Computed values

K2CaSn2S4 (C2/m, #12) was studied in r2SCAN0+SOC, where its calculated band-gap energy equals 2.33 eV.
Sc2S (P4/nmm) was studied in r2SCAN (remark: without LO-TO splitting), where its ω_max(Γ) equals 348 cm^-1.
Within LAK, Y2InC (R-3m, #166) is found to have an E_form of -0.52 eV/atom.
Within r2SCAN+D3(BJ), Na3WO3F3 (R3, #146) is found to have a mean atomic volume of 12.9 Å3/atom.
Within LDA, CaMgTl2BrCl5 (P1, #1) (at 4 GPa) is found to have a mean atomic volume of 23.4 Å3/atom.
Within HSEsol, RbNaCdF6 (P312, #149) (under +1.5% shear between [11-20] and [0001]) (remark: doubtful: the cells may differ in a second way, such as a distortion that only some of them made, so their differences needn't come from the stated change) is found to have an energy relative to the unstrained structure of -17.94 meV atom⁻¹ and a stress in shear of 0.035 GPa.
Within SevenNet-l3i5 (machine-learned potential), Ca4PbO5 (I4, #79) (with the lattice vectors of Sr4PbO5) (remark: without LO-TO splitting) is found to have an ω_max(Γ) of 353 cm^-1.
BiSbAlS4I (Cm) was studied in v2-sregTM, where its calculated min. direct gap equals 1.554 eV.